Simulation summary

Formula	Case	Functional	Remark	Quadrupole coupling C_Q of ⁶⁷Zn [MHz]	Field-gradient asymmetry η
a-InGaZnO4 (cooling rate 270 K/ps)	Zn atom (bonded to 4 O; 3.90 Å from the defect) at interstitial H (charge +1; as a hydroxyl; nearest metals Ga at 2.6 Å, Zn at 2.7 Å, In at 2.7 Å, In at 3.0 Å and In at 3.0 Å)	r2SCAN meta-GGA	such values missed their lab check; a learned potential made the glass; includes a lasting rearrangement of the glass	23.5	0.74